Computed values

Calculations on a Bi dopant on a Mo site (Bi(Mo)) in MoTaSe4 (P-6m2, hexagonal) (1 out of 4) with rev-vdW-DF2 yield a lattice constant a of 3.481 Å, a lattice constant c of 12.76 Å, a mean distance from the doped site to its 6 nearest neighbours of 2.793 Å and a change in volume per atom of 4.817 %.
With GGA-PBE, we obtain for an Al dopant on a Si site (Al(Si)) in PbK2SiTe4 (C2/m, monoclinic) (25% Al doping) a lattice constant a of 16.80 Å, a lattice constant b of 4.236 Å, a lattice constant c of 7.885 Å, a mean distance from the doped site to its 6 nearest neighbours of 2.869 Å and a change in volume per atom of 0.098 %.